crystal & space group & case & functional & result \\
\hline
Pt2RuFe & P4/mmm & - & PBEsol+DMFT & largest lasting moment of a d shell in the paramagnet 2.439 μB; largest instantaneous moment of a d shell 2.732 μB \\
RhPS & P213 & on the lattice of RhPSe & PBEsol+DMFT & largest lasting moment of a d shell in the paramagnet 0.000 μB; largest instantaneous moment of a d shell 1.189 μB \\
AlMn & Pm-3m & +2% biaxial strain in the (111) plane, other dimensions held & PBEsol+DMFT & largest lasting moment of a d shell in the paramagnet 2.716 μB; largest instantaneous moment of a d shell 3.067 μB \\
VCu3 & Pm-3m & on the lattice of VIr3 & PBEsol+DMFT & largest lasting moment of a d shell in the paramagnet 3.170 μB; largest instantaneous moment of a d shell 3.383 μB \\
InTi2YC & P4/mmm & - & PBEsol+DMFT & largest lasting moment of a d shell in the paramagnet 0.299 μB; largest instantaneous moment of a d shell 1.612 μB; mass enhancement of the quasiparticles 1.316 \\
TiO3 & Cmcm & - & PBEsol+DMFT & largest lasting moment of a d shell in the paramagnet 0.047 μB; largest instantaneous moment of a d shell 1.161 μB \\
NiScLiSi & F-43m & - & PBEsol+DMFT & largest lasting moment of a d shell in the paramagnet 0.006 μB; largest instantaneous moment of a d shell 0.997 μB \\
TiSrN2 & R-3m & on the lattice of SrHfN2 & PBEsol+DMFT & largest lasting moment of a d shell in the paramagnet 0.022 μB; largest instantaneous moment of a d shell 1.312 μB \\
VZrBr6 & P-31m & at 4.5 GPa & PBEsol+DMFT & largest lasting moment of a d shell in the paramagnet 2.883 μB; largest instantaneous moment of a d shell 3.034 μB \\
NiRuP & P-62m & - & PBEsol+DMFT & largest lasting moment of a d shell in the paramagnet 0.178 μB; largest instantaneous moment of a d shell 1.507 μB; mass enhancement of the quasiparticles 1.231 \\
AuMoTa2 & Fm-3m & - & PBEsol+DMFT & largest lasting moment of a d shell in the paramagnet 0.084 μB; largest instantaneous moment of a d shell 1.640 μB; mass enhancement of the quasiparticles 1.014 \\
Al3Rh2Mn & P4/mmm & +1.5% biaxial strain in the (001) plane, other dimensions held & PBEsol+DMFT & largest lasting moment of a d shell in the paramagnet 2.572 μB; largest instantaneous moment of a d shell 2.978 μB \\